Computed values

SAt2O6 in C2/c, #15
functional: r²SCAN+rVV10
per-atom electron population of the occupied S(3p) states: 1.2
sulfur 3p band centre (filled states only, valence band top at zero): -7.20 eV
per-atom electron population of the occupied At(6p) states: 3.2
astatine 6p band centre (filled states only, valence band top at zero): -2.96 eV
per-atom electron population of the occupied O(2p) states: 4.8
oxygen 2p band centre (filled states only, valence band top at zero): -3.75 eV

Ru5Y2SiB2 in P4/mbm, #127
functional: r²SCAN
per-atom electron population of the occupied B(2p) states: 2.4
boron 2p band centre (filled states only, Fermi level at zero): -3.57 eV

Ru4Nb3Zr in Pmmm, #47
functional: r²SCAN
electric field gradient (EFG) Vzz at zirconium nuclei: -1.71 ×10²¹ V/m²
electric field gradient asymmetry η at the zirconium nucleus: 0.78
magnitude of e²qQ/h at the Zr site: 7.27 MHz
highest nuclear quadrupole resonance frequency of zirconium: 1.99 MHz

ScB3O6 in C2, #5
functional: r²SCAN
calculated direct band gap: 5.07 eV

KRaTaS4 in P21/m
functional: r²SCAN+rVV10 shifted to the HSE06 gap
long-wavelength refractive index: 2.13
ε∞: 4.54
index of refraction n for 589 nm light: 2.23
static electronic birefringence: 0.060
Δn(589 nm): 0.071
Vd: 15

C26H24CoN2O12 in P-1
functional: r²SCAN+rVV10 shifted to the HSE06 gap
long-wavelength refractive index: 1.71
ε∞: 2.92
index of refraction n for 589 nm light: 1.74
static electronic birefringence: 0.336
Δn(589 nm): 0.379
Vd: 26

AuFeO3 in C2/m, #12
functional: HSE
calculated energy gap: 1.91 eV

Ga5Cu2Ti5 in C2/m, #12
functional: r²SCAN
average Bader volume of Ti: 11.8 Å³
average Bader volume of Cu: 15.0 Å³
average Bader volume of Ga: 18.7 Å³